Q: What does r²SCAN give for ordered Ta0.75Nb0.25 (Fm-3m)?
A: The lowest Γ-point phonon frequency excluding acoustic modes (imaginary reported as negative) is 121.6 cm^-1.